When the removal of one surface atom as CO2(g) on diamond(111), with one H on each top C atom, after adsorbing 18.3 O per nm² (0.88 nm² cell) is calculated with RPBE//r²SCAN+rVV10 (remark: not checked against measurements; an upper bound), the removal energy (at the easiest site found, with any ligands taken from the surface) is 0.45 eV.

We ran r²SCAN+rVV10 on the removal of one surface atom as H2O(g) on fluorinated MgO(111) surface, 13.1 bridge-bonded F per nm², carrying 4.4 adsorbed HF per nm² (surface area of 0.92 nm² per cell) (remark: not checked against measurements; a rebuilt layer, which a real surface needn't reach; an upper bound) and found that its removal energy (at the easiest site found, with any ligands taken from the surface) is 2.71 eV.

When the removal of one surface atom as GaF3(g) on GaN(0001) with a 3/4 ratio of F to top-layer Ga, after replacement of 2.9 N per nm² with 3 F per N (surface area of 1.05 nm² per cell) is calculated with rev-vdW-DF2//r²SCAN+rVV10 (remark: not checked against measurements; a rebuilt layer, which a real surface needn't reach; an upper bound; the polar slab has an unscreened field), the removal energy (at the easiest site found, with any ligands taken from the surface) is 1.34 eV.

We ran rev-vdW-DF2//r²SCAN+rVV10 on the removal of one surface atom as SiBr2(g) on initially bare Si(111), with adatoms and rest atoms (2×2), after adsorbing 1.3 Br per nm² (1.53 nm² cell) (remark: not checked against measurements; an upper bound) and found that its removal energy (at the easiest site found, with any ligands taken from the surface) is 4.23 eV.